Computed values

Crystal	Space group	System	Method	Remark	Result
CsZnCdBO3Cl2	R3	-	HSE06	-	lattice constant a 5.150 Å; lattice constant c 29.74 Å; density 3.211 g/cm³; mean distance to the nearest neighbour 1.984 Å; shortest distance from Cl to its first shell of neighbours 2.276 Å; longest distance from Cl to its first shell of neighbours 2.466 Å
Y2TaN3O	Immm	-	r2SCAN	-	lattice constant a 3.884 Å; lattice constant b 3.984 Å; lattice constant c 12.26 Å; density 7.295 g/cm³; mean distance to the nearest neighbour 2.063 Å
WReS4	-	ultrathin sheet	r2SCAN	doubtful	lattice constant a 3.233 Å
C6I2N4Se2	P2_1/c	under an applied pressure of 6 GPa	r²SCAN+D3(BJ)	-	lattice constant a 3.507 Å; lattice constant b 7.264 Å; lattice constant c 16.17 Å; density 4.505 g/cm³; mean distance to the nearest neighbour 1.504 Å; mean distance from the Se site to its 2 nearest neighbours 1.782 Å
SrSnZr2O6	R3	under an applied pressure of 4 GPa	HSE06	-	lattice constant a 5.691 Å; lattice constant c 15.16 Å; density 5.678 g/cm³; mean distance to the nearest neighbour 2.117 Å; shortest distance from Sn to its first shell of neighbours 2.319 Å; longest distance from Sn to its first shell of neighbours 2.319 Å
Pt5S3Se6Te	P3m1	-	r²SCAN+D3(BJ)	-	lattice constant a 3.713 Å; lattice constant c 25.64 Å; density 9.078 g/cm³; mean distance to the nearest neighbour 2.489 Å; shortest distance from S to its first shell of neighbours 2.440 Å; longest distance from S to its first shell of neighbours 2.461 Å
Ti3FeTe6	R-3	-	r2SCAN	-	lattice constant a 6.598 Å; lattice constant c 18.81 Å; density 6.778 g/cm³; mean distance to the nearest neighbour 2.670 Å
HfZr2Ni4Ge4	Immm	-	r2SCAN	-	lattice constant a 3.913 Å; lattice constant b 6.477 Å; lattice constant c 12.92 Å; density 8.988 g/cm³; mean distance to the nearest neighbour 2.493 Å; shortest distance from Hf to its first shell of neighbours 2.749 Å
C22H14N2	P2_1/c	under an applied pressure of 2 GPa	r²SCAN+D3(BJ)	-	lattice constant a 9.002 Å; lattice constant c 14.71 Å; density 1.627 g/cm³; mean distance to the nearest neighbour 1.155 Å; shortest distance from C to its first shell of neighbours 1.076 Å; longest distance from C to its first shell of neighbours 1.442 Å
C8H6BrN3O2	P-1	under an applied pressure of 4 GPa	r²SCAN+D3(BJ)	-	lattice constant a 4.339 Å; lattice constant c 9.170 Å; density 2.349 g/cm³; mean distance to the nearest neighbour 1.214 Å; longest distance from N to its first shell of neighbours 1.421 Å; change in volume -15.32 %
CoNi7Si2Ge2	Pm	-1% biaxial strain in the (010) plane	r2SCAN	-	lattice constant a 5.015 Å; lattice constant b 3.736 Å; lattice constant c 7.031 Å; density 8.461 g/cm³; mean distance to the nearest neighbour 2.314 Å; shortest distance from Ge to its first shell of neighbours 2.312 Å
Cr2NbWN4	P3m1	-0.8% biaxial strain in the (0001) plane	r2SCAN	-	lattice constant a 3.132 Å; lattice constant c 10.47 Å; density 8.152 g/cm³; mean distance to the nearest neighbour 1.908 Å; shortest distance from W to its first shell of neighbours 2.005 Å; longest distance from W to its first shell of neighbours 2.134 Å